DFT results

| Formula | Space group | Method | Remark | Formation energy from the elements [eV/atom] |
|---|---|---|---|---|
| triclinic KCdSbI5Br | P1 | DFT-HSE06 | - | -0.9 |
| rhombohedral potassium indium oxide KInO2 | R-3m | MACE-MPA-0 (machine-learned potential) | - | -1.7 |
| monoclinic calcium lead iodide Ca2PbI6 | C2/m | revTPSS | doubtful: it includes the strain energy of another functional's geometry | -1.5 |
| tetragonal aluminum tin selenide Al2SnSe | I-42d | PET-MAD-S 1.6 (machine-learned potential) | - | -0.3 |